4H-SiC, Ta$_\text{Si}$, 4H polytype, charge 0, spin 1/2, on the quasi-cubic site of Si, about C1 symmetry, nucleus: Si with 4 C at 1.85 to 1.89 Å, 3.15 Å from the atom with the most spin, mean of 2 alike by PBEsol on HSE06 geometries (remark: not fully relaxed; the isotropic part lacks core polarization) → Si-29 contact hyperfine constant -68.4 MHz, anisotropic part b of the silicon-29 hyperfine interaction (where A∥ = a + 2b) -2.49 MHz
c-Si, Al$_\text{Si}$-Se$_\text{Si}$, charge 0, spin 1/2, about C3v symmetry, nucleus: Si with 4 Si at 2.35 to 2.36 Å, 5.81 Å from the atom with the most spin, mean of 6 alike by r2SCAN on HSE06 geometries (remark: probably depends on the cell's size; the isotropic part lacks core polarization) → Si-29 contact hyperfine constant -18.6 MHz, anisotropic part b of the silicon-29 hyperfine interaction (where A∥ = a + 2b) -0.58 MHz